Ti5Ge4(121) (Pnma)
functional: DFT (PBEsol)
surface energy: 1.97 J/m²

Zn3Se2S(010) (Cmc21)
functional: r2SCAN+rVV10
surface energy: 0.55 J/m²

MgBeTe2 (I-42d)
functional: hybrid DFT (HSE06)
calculated band gap: 2.87 eV

CuTcO4 (P63mc)
functional: r2SCAN+U+rVV10
energy of formation: -1.27 eV per atom

Zn4PS2I (I-4)
functional: hybrid DFT (HSE06)
volume: 22.6 Å³ per atom

B3S3Cl3 (P63/m)
functional: optB86b-vdW
density: 1.78 g/cm³
energy above competing phases: -10 meV/atom

(As4S6)(S8)3 (P1)
functional: r2SCAN+D4
shear modulus: 3 GPa
Young's modulus: 9 GPa

FeGaCrO4 (P4122)
functional: r2SCAN+U
shear modulus: 82 GPa
Young's modulus: 217 GPa

TlIrS2 (R-3m)
functional: hybrid DFT (HSE06)
complexity factor of the holes in HSE06: 6.3
hole mass in HSE06, in the lightest direction: 0.49 mₑ
hole mass in HSE06, in the heaviest direction: 0.78 mₑ
least vertical distance from the holes' band to the next, near its edge, in HSE06: 1.01 eV
assured complexity factor of the holes in HSE06: 6.3
assured density-of-states mass of the holes in HSE06: 1.92 mₑ

Bi2MgTe4 (Fd-3m)
functional: HSE06 with spin-orbit coupling
calculated band gap: 0.95 eV

ZnBeO2 (Pna21)
functional: hybrid DFT (HSE06)
calculated least direct gap: 4.79 eV

HgZr4N3(0001) (P63/mmc)
functional: DFT (PBEsol)
work function: 4.03 eV